Simulation summary

When LiSr2(CN2)I3 (#227) is calculated with r2SCAN meta-GGA, the electronic permittivity is 3.83, the ionic permittivity is 7.18, the refractive index is 1.96, the birefringence is 0.000, the reflectance below the gap is 0.105 and the electronic polarisability is 26.1 Å³ per formula unit.
We ran HSE06+SOC on GeSeS (Pmm2) and found that its undoped conductivity over relaxation time (a, 600 K) is 0.0019 ×10¹⁸ per Ω m s, its undoped conductivity over relaxation time (a, 900 K) is 0.065 ×10¹⁸ per Ω m s, its undoped conductivity over relaxation time (b, 600 K) is 0.00068 ×10¹⁸ per Ω m s, its undoped conductivity over relaxation time (b, 900 K) is 0.025 ×10¹⁸ per Ω m s, its undoped conductivity over relaxation time (c, 600 K) is 0.00068 ×10¹⁸ per Ω m s and its undoped conductivity over relaxation time (c, 900 K) is 0.024 ×10¹⁸ per Ω m s.